We ran LAK on Mg3ZnO4 (space group Pm-3m) and found that its relative energy E_rel (reference: Pmmm structure) is 1.14 meV/atom.

When γ′-Cu3Al is calculated with LDA (remark: doubtful: it includes the strain energy of another functional's geometry), the relative energy E_rel (reference: Pmmm structure) is -57.65 meV/atom.

We ran SCAN on CsPbI2Br (space group No. 47) (P21/m symmetry prior to optimization) (remark: doubtful: it includes the strain energy of another functional's geometry) and found that its relative energy E_rel (reference: Pmmm structure) is -0.11 meV/atom.